BN [F-43m], O on N's site next to interstitial H, charge 0 by DFT (r2SCAN) (remark: such values missed their lab check, which had only other elements) -> initial-state chemical shift of the boron 1s binding energy for one atom 0.6 Å from the centre of the defect, referenced to the perfect lattice -1.18 eV, B 1s BE(defective) − BE(pristine), initial state only, 3-atom mean for the lower-valued of 2 kinds of site at 2.6 Å from the defect centre 0.21 eV, mean B 1s BE shift vs. defect-free bulk in the initial-state approximation (3 atoms 2.6 Å from the defect centre, higher-valued of 2 groups at this distance) 0.73 eV